Calculated properties

When Co2Ag2Ni (space group I4mm) is calculated with PET-OMat-S (machine-learned potential), the lowest zone-center optical phonon frequency (negative if imaginary) is 77.73 cm⁻¹. When Hf5MnCo4 (space group P4/mmm) is calculated with PET-OMat-S (machine-learned potential), the lowest zone-center optical phonon frequency (negative if imaginary) is 42.59 cm⁻¹. When C$_{6}$H$_{8}$N$_{2}$O$_{2}$ (space group P2$_{1}$/c) (at 3 GPa) is calculated with PET-OMat-S+D3(BJ) (machine-learned potential), the lowest zone-center optical phonon frequency (negative if imaginary) is 59.98 cm⁻¹. When Ca$_{2}$C$_{3}$ (space group Pnnm) is calculated with MACE-MPA-0 (machine-learned potential), the lowest zone-center optical phonon frequency (negative if imaginary) is -57.75 cm⁻¹. When LaFeC2 (space group Cc) is calculated with PET-OMat-S (machine-learned potential), the lowest zone-center optical phonon frequency (negative if imaginary) is 97.48 cm⁻¹. When Cu2HfP2 (space group P-3m1) (-1.5% biaxial strain in the (0001) plane, other dimensions held) is calculated with DFT (PBEsol), the lowest zone-center optical phonon frequency (negative if imaginary) is 123.9 cm⁻¹. We ran DFT (PBEsol) on ScInGaAlS$_{6}$ (space group R3) and found that its lowest zone-center optical phonon frequency (negative if imaginary) is 69.24 cm⁻¹. We ran PET-OMat-S+D3(BJ) (machine-learned potential) on Rb$_{2}$CaMgBi$_{2}$ (space group P$\bar{4}$m2) and found that its lowest zone-center optical phonon frequency (negative if imaginary) is 50.52 cm⁻¹. We ran PET-OMat-S (machine-learned potential) on ZrPdAuPb (space group F$\bar{4}$3m) and found that its lowest zone-center optical phonon frequency (negative if imaginary) is 78.24 cm⁻¹. When Sn$_{4}$PbZnSe$_{6}$ (space group C2/m) is calculated with MACE-MPA-0 (machine-learned potential), the lowest zone-center optical phonon frequency (negative if imaginary) is -71.85 cm⁻¹. When Ca$_{3}$SbBrCl$_{2}$ (space group P4/mmm) is calculated with DFT (PBEsol), the lowest zone-center optical phonon frequency (negative if imaginary) is 38.07 cm⁻¹, the ⟨ε$_{∞}$⟩ is 4.998 and the long-wavelength index of refraction (isotropic average) is 2.236. We ran r2SCAN+D3(BJ) on C$_{20}$H$_{18}$ (space group C2) (at 4.5 GPa) and found that its lowest zone-center optical phonon frequency (negative if imaginary) is 75.48 cm⁻¹.